Computed values

Task: estimate the BEEF-vdW result for BaZn2Si in Cmcm.
Answer: DOS within ~0.2 eV of EF 0.344 states/eV per atom and ΔE (vs. R3m phase) -34.07 meV/atom

Task: estimate the EAM (force field) result for CoCu2Ti4 in R-3m (remark: doubtful: it relaxed to a cell whose proportions differ from the given one's by over 8%).
Answer: lowest optical phonon frequency at Γ (imaginary shown as negative) 51.78 1/cm

Task: estimate the GGA-PBEsol result for CsKNH5 in Cm.
Answer: calculated band-gap energy 3.28 eV

Task: estimate the r²SCAN-L result for Ag3SbTe4 in C2/m (remark: doubtful: it includes the strain energy of another functional's geometry).
Answer: enthalpy of formation -0.06 eV per atom

Task: estimate the LDA (VWN) result for UFe2Si2 in I4/mmm.
Answer: net spin moment 0.00 μ_B/atom

Task: estimate the MACE-MPA-0 (machine-learned potential) result for In3Al2BSb6 in P3m1.
Answer: bulk modulus B0 48 GPa

Q: What does rVV10 give for C4H4N8 in P21/c (at 2 GPa) (remark: doubtful)?
A: The hole eff. mass (directional harmonic avg.) is 2.459 m_e.

Task: estimate the HSE result for AgAuNiSn in P3m1.
Answer: bulk modulus B0 93 GPa

Task: estimate the GGA-PBEsol result for IrRhNi4Al6 in I4mm.
Answer: enthalpy of formation -0.76 eV per atom

Q: What does r²SCAN give for Rh3ReAs4 in Pm (+1% (001) biaxial strain)?
A: The cell volume per atom is 15.8 Å³/atom.

Task: estimate the vdW-DF2 result for LaPt2Zn2 in I4/mmm.
Answer: enthalpy of formation -0.98 eV per atom

Q: What does PET-OMat-S (machine-learned potential) give for Cu8Ga in I4/mmm (remark: without LO-TO splitting)?
A: The top zone-centre optical mode is 212 1/cm.

Task: estimate the LDA result for LaFCl2 in R3m (+0.5% axial strain in the [1-100] direction).
Answer: hole eff. mass (directional harmonic avg.) 1.238 m_e

Q: What does mBEEF give for Li2MgGeS4 in I-4 (remark: doubtful: it includes the strain energy of another functional's geometry)?
A: The enthalpy of formation is -1.22 eV per atom.

Q: What does r²SCAN give for Ta8Mg in I4/mmm?
A: The cell volume per atom is 18.3 Å³/atom.

Task: estimate the vdW-DF-cx result for Ti2Pt3S4Se6 in P3m1 (at 8 GPa).
Answer: calculated band-gap energy 0.00 eV